First-principles data

Compound, Symmetry, Method, Result
marcasite ruthenium diphosphide, -, r²SCAN, mean Bader basin volume (Ru) 14.1 Å³; mean Bader basin volume (P) 14.8 Å³
ScW2Mo8, C2/m, r²SCAN, mean Bader basin volume (Sc) 10.1 Å³; mean Bader basin volume (W) 16.6 Å³; mean Bader basin volume (Mo) 16.6 Å³
Sr3Au7Ge4, Imm2, r²SCAN, mean Bader basin volume (Sr) 17.7 Å³; mean Bader basin volume (Au) 23.8 Å³; mean Bader basin volume (Ge) 19.5 Å³
disilicon hexaiodide, R-3, r2SCAN+rVV10, mean Bader basin volume (Si) 12.2 Å³; mean Bader basin volume (I) 50.1 Å³
V3Cr2Ga2, C2/m, r²SCAN, mean Bader basin volume (V) 12.0 Å³; mean Bader basin volume (Cr) 13.3 Å³; mean Bader basin volume (Ga) 16.4 Å³
Cs6K3AlSb4, P63/mmc, r2SCAN+rVV10, mean Bader basin volume (Cs) 41.7 Å³; mean Bader basin volume (K) 24.1 Å³; mean Bader basin volume (Al) 15.9 Å³; mean Bader basin volume (Sb) 63.5 Å³
K3Np2O7, P-1, r2SCAN+U, mean Bader basin volume (K) 19.5 Å³; mean Bader basin volume (Np) 14.6 Å³; mean Bader basin volume (O) 16.1 Å³
Co2Pd6Cu, Fmmm, r²SCAN, mean Bader basin volume (Co) 10.7 Å³; mean Bader basin volume (Pd) 15.5 Å³; mean Bader basin volume (Cu) 10.9 Å³
Ca3In8, C2/m, r²SCAN, mean Bader basin volume (Ca) 16.1 Å³; mean Bader basin volume (In) 31.4 Å³
TbRu2Ge2, I4/mmm, r²SCAN, mean Bader basin volume (Tb) 17.0 Å³; mean Bader basin volume (Ru) 18.9 Å³; mean Bader basin volume (Ge) 16.7 Å³
Sc5Co2, C2/c, r²SCAN, mean Bader basin volume (Sc) 14.5 Å³; mean Bader basin volume (Co) 32.4 Å³
LuBiO4, P2/c, r²SCAN, mean Bader basin volume (Lu) 11.4 Å³; mean Bader basin volume (Bi) 13.1 Å³; mean Bader basin volume (O) 12.8 Å³
Sc3HfZn4, P4/mmm, r²SCAN, mean Bader basin volume (Sc) 12.2 Å³; mean Bader basin volume (Hf) 17.2 Å³; mean Bader basin volume (Zn) 23.0 Å³
V4OF11, P1, r2SCAN+U, mean Bader basin volume (V) 7.5 Å³; mean Bader basin volume (O) 14.7 Å³; mean Bader basin volume (F) 14.0 Å³
TiCu4Sn, F-43m, r²SCAN, mean Bader basin volume (Ti) 11.6 Å³; mean Bader basin volume (Cu) 13.0 Å³; mean Bader basin volume (Sn) 20.5 Å³
Hf2Ni2Sn, P4/mbm, r²SCAN, mean Bader basin volume (Hf) 13.9 Å³; mean Bader basin volume (Ni) 16.4 Å³; mean Bader basin volume (Sn) 22.8 Å³
La3V2N6, I4/mmm, r²SCAN, mean Bader basin volume (La) 18.4 Å³; mean Bader basin volume (V) 8.1 Å³; mean Bader basin volume (N) 13.4 Å³
K2CeAlSi4O12, C2/c, r2SCAN+U, mean Bader basin volume (K) 22.0 Å³; mean Bader basin volume (Ce) 17.9 Å³; mean Bader basin volume (Al) 3.5 Å³; mean Bader basin volume (Si) 2.8 Å³; mean Bader basin volume (O) 18.3 Å³
Rb2LiYbF6, Fm-3m, r²SCAN, mean Bader basin volume (Rb) 23.2 Å³; mean Bader basin volume (Li) 3.2 Å³; mean Bader basin volume (Yb) 11.8 Å³; mean Bader basin volume (F) 15.1 Å³
Li2Tl3Br5, Immm, r2SCAN+rVV10, mean Bader basin volume (Li) 3.9 Å³; mean Bader basin volume (Tl) 29.6 Å³; mean Bader basin volume (Br) 36.3 Å³
Ca2Rh3PtSn4, P-4m2, r²SCAN, mean Bader basin volume (Ca) 14.6 Å³; mean Bader basin volume (Rh) 24.0 Å³; mean Bader basin volume (Pt) 25.4 Å³; mean Bader basin volume (Sn) 21.9 Å³
Mg8GaSn2, C2/m, r²SCAN, mean Bader basin volume (Mg) 10.1 Å³; mean Bader basin volume (Ga) 52.9 Å³; mean Bader basin volume (Sn) 55.8 Å³
Cr3Fe, Cmmm, r²SCAN, mean Bader basin volume (Cr) 12.9 Å³; mean Bader basin volume (Fe) 13.1 Å³
LaPd4As2, P42/mnm, r²SCAN, mean Bader basin volume (La) 20.8 Å³; mean Bader basin volume (Pd) 17.0 Å³; mean Bader basin volume (As) 18.1 Å³